{"formula": "Al3AsSe3", "sg": "Cm", "case": "at 600 K", "xc": "r²SCAN+rVV10", "a-axis phonon thermal conductivity κph [W/(m·K)]": 4.1, "b-direction phonon thermal conductivity kph [W/(m·K)]": 7.3, "lattice thermal conductivity along the c axis [W/(m·K)]": 3.8}
{"formula": "La1 Sc1 Se6 Y2", "sg": "R3", "case": "for T = 600 K", "xc": "r²SCAN+rVV10", "a-axis phonon thermal conductivity κph [W/(m·K)]": 0.88, "b-direction phonon thermal conductivity kph [W/(m·K)]": 0.88, "lattice thermal conductivity along the c axis [W/(m·K)]": 1.1}
{"formula": "Cu2 Se1 Si1 Te2", "sg": "Cmc2_1", "case": "for T = 300 K", "xc": "r2SCAN", "phonon thermal conductivity [W/(m·K)]": 5.0, "lattice contribution to thermal conductivity in the isotopically pure limit [W/(m·K)]": 5.0, "lattice thermal conductivity at a grain size of 100 nm [W/(m·K)]": 2.4, "phononic thermal diffusivity [mm²/s]": 3.1, "isochoric heat capacity Cv [MJ/(m³ K)]": 1.61, "Cv-weighted anharmonic phonon linewidth as % of frequency": 1.5}
{"formula": "F1 K5 O16 Pr4 Si4", "sg": "I-4", "case": "for T = 600 K", "xc": "r2SCAN", "phonon thermal conductivity [W/(m·K)]": 1.3, "lattice contribution to thermal conductivity in the isotopically pure limit [W/(m·K)]": 1.3, "lattice thermal conductivity at a grain size of 100 nm [W/(m·K)]": 1.2, "phononic thermal diffusivity [mm²/s]": 0.50, "isochoric heat capacity Cv [MJ/(m³ K)]": 2.67, "Cv-weighted anharmonic phonon linewidth as % of frequency": 4.7}